Crystal, Symmetry, Method, Plasma frequency [eV], Rms Fermi velocity [×10⁵ m/s], Resistivity times mean free path [×10⁻¹⁶ Ω m²], Lowest plasma frequency [eV], Highest plasma frequency [eV], Resistivity times mean free path along best axis [×10⁻¹⁶ Ω m²]
Ni2RhPt, "P4/mmm, #123", r2SCAN, 6.73, 4.50, 5.86, 5.92, 7.10, 5.15
Ba3Zn3Ga, "C2/m, #12", r2SCAN, 2.29, 3.20, 32.4, 1.53, 2.92, 19.4
FeCo6, "I4/mmm, #139", r2SCAN, 7.40, 5.34, 6.46, 7.28, 7.46, 5.86
MnMo6Te6, "C2/m, #12", r2SCAN+rVV10, 1.73, 4.91, 88.6, 0.36, 2.87, 34.3